We ran r2SCAN (CP2K, on a learned potential's structure) on a Σ13(510) grain boundary in Cu with its roomy atom taken out and S for its tight atom and found that its area-specific resistance is 0.5271 fΩ m².

When a Σ13(320) Mo grain boundary with C substituted at the loose site and S at the tight site is calculated with r2SCAN (our DFT code, on a learned potential's structure), the area-specific resistance is 1.091 fΩ m².

When Mo Σ5(100) twist GB (model 2, Mo vacancy at the tight site) is calculated with LDA (CP2K, on a learned potential's structure), the area-specific resistance is 0.9832 fΩ m².

We ran LDA (SIESTA, on a learned potential's structure, single-ζ) on the Mo Σ5(310) grain boundary with substitutional S at the tight site and found that its area-specific resistance is 1.217 fΩ m².

When a (31-40) grain boundary in Ru with C in hole 2 and its roomy atom taken out and its tight atom taken out is calculated with r2SCAN (our DFT code, on a learned potential's structure), the area-specific resistance is 0.952 fΩ m².

We ran LDA (CP2K, unrelaxed, minimal basis) on the S-decorated (20$\bar{2}$1) grain boundary of Ru (interstitial site no. 1) and found that its area-specific resistance is 0.4254 fΩ m².

We ran LDA (CP2K, on a learned potential's structure) on the Σ3(112) GB of W with C_i at site 1, B_i at site 3 and S_W at the loose site (2× cell) and found that its area-specific resistance is 1.573 fΩ m².

We ran r2SCAN (CP2K, on a learned potential's structure) on the Cu Σ11(113) grain boundary with B at interstitial site 1 and B substituted at the loose site and found that its area-specific resistance is 0.5854 fΩ m².

We ran r2SCAN (CP2K, on a learned potential's structure) on a Ru (10$\bar{1}$3) grain boundary with interstitial S at site 1 and substitutional C at the loose site and found that its area-specific resistance is 0.6835 fΩ m².

We ran LDA (CP2K, unrelaxed, basis: double-ζ polarised, transmission mesh ang: 130) on the Ru (10$\bar{1}$4) grain boundary (structure 2) and found that its area-specific resistance is 0.5111 fΩ m².

We ran LDA (CP2K, on a learned potential's structure) on the Σ3(112) GB of W with F_i at site 1, H_i at site 3 and S_W at the loose site (2× cell) and found that its area-specific resistance is 1.668 fΩ m².

We ran LDA (CP2K, unrelaxed, basis: double-ζ polarised) on a 2-fold supercell of the Σ11(113) copper grain boundary with one atom removed from the small-volume site and found that its area-specific resistance is 0.2358 fΩ m².

When a Σ11(332) grain boundary in molybdenum with oxygen occupying interstitial position 1 is calculated with LDA (CP2K, unrelaxed, basis: double-ζ polarised), the area-specific resistance is 1.080 fΩ m².

We ran r2SCAN (our DFT code, on a learned potential's structure, cutoff ev: 500, lead ang: 30, mesh ang: 36, transmission mesh ang: 180) on a Σ11(113) grain boundary in Ir with substitutional P at the loose site and found that its area-specific resistance is 1.266 fΩ m².

We ran LDA (SIESTA, on a learned potential's structure, single-ζ) on a Σ11(113) grain boundary in Cu with C in hole 2 and S for its roomy atom and found that its area-specific resistance is 0.9775 fΩ m².

When a Σ3(112) grain boundary in W with C in hole 1 and Cl for its roomy atom, in a 2-fold cell is calculated with LDA (CP2K, on a learned potential's structure), the area-specific resistance is 1.518 fΩ m².